Simulation summary

## NbMoN2 in P-31m
DFT-r2SCAN results
ΔE_f: -0.83 eV atom⁻¹

## YPt6B2 in P-31m, C incorporated on the B sublattice (C_B), 1 out of 6
DFT-HSE06 results
substitution energy: 2.57 eV

## Ba2CuF6 in Cmce
DFT-r2SCAN results
highest spin moment of any atom: 0.768 Bohr magnetons

## TiPdP in Pnma
SevenNet-l3i5 (machine-learned potential) results
ΔE_f: -0.94 eV atom⁻¹

## MgHg3SeTe3 in R3m, (11-20) face, 6.8 Å thick film
WC results
electron affinity: 3.94 eV

## Sr5Cu2O8 in I4/mmm
DD-RSH-CAM results
calculated largest gap near E_F: 3.697 eV
calculated gap between the highest occupied and lowest unoccupied levels: 3.697 eV

## ZnSnAsSb in Cc
DFT-PBEsol results
incompressibility: 54 GPa

## RbHSeO4 in P1, F incorporated on the O sublattice (F_O) (site 5 of 12), 8.33% F substitution
WC results
remark: doubtful: the run may have ended in a false, metastable or unconverged electronic or spin state
calculated largest gap near E_F: 3.306 eV
calculated gap between the highest occupied and lowest unoccupied levels: 0.000 eV

## Cs2PbF6 in P-3m1
DFT-HSE06 results
cell parameter a: 6.500 angstrom
cell length c: 5.125 angstrom
ρ: 5.197 g/cm^3
average nearest-neighbor distance: 2.314 angstrom
shortest interatomic distance: 2.069 angstrom

## Ba2CuGa7 in P4mm, neutral Ga-site vacancy (V_Ga) (site 3 of 5), 30-atom supercell, elemental reference states
DFT-HSE06 results
remark: doubtful: it includes the strain energy of another functional's geometry
formation energy E_f: 1.45 eV

## Y5Ge3O in P63/mcm, Cl incorporated on the O sublattice (Cl_O), 1 out of 4
DFT-PBEsol results
DOS near E_F (about ±0.4 eV): 0.480 states/eV per atom

## VB in Pnma
SCAN+rVV10 results
remark: doubtful: the cell isn't fully relaxed
ΔE_f: -0.88 eV atom⁻¹
experiment: VB (Cmcm): formation enthalpy = -138.49 kJ/mol (298 K)